Simulation summary

crystal  symmetry  experiment  functional  remark  formation energy per atom [eV per atom]
Mn₂ZnS₃  No. 71  -  PET-OMat-S (machine-learned potential)  not the ground state  -0.51
Rb2O6IBr  R3m  -  r²SCAN+D4  -  -0.93
TiGeSi  Fdd2  -  MS2  doubtful: it includes the strain energy of another functional's geometry  -0.46
MgSnS2  P4/mmm  -  PBEsol  doubtful: it includes the strain energy of another functional's geometry  -0.87
W₂MoCrC₄  No. 25  -  LDA  doubtful: it includes the strain energy of another functional's geometry  -0.16
rock-salt HfN  Fm-3m  formation enthalpy -88.2 kcal/mol, or -1.91 eV/atom (B1, 298 K)  PBE  -  -1.65
Nb₂SC MAX phase  -  -  PBE  doubtful: it includes the strain energy of another functional's geometry  -0.84
LiAg  I41/amd  -  PBE  -  -0.23